DFT results

r2SCAN gives ZrAuGa2 [P4/mmm] (at 1.5 GPa) (remark: without LO-TO splitting) a highest Γ-point phonon frequency of 229 1/cm.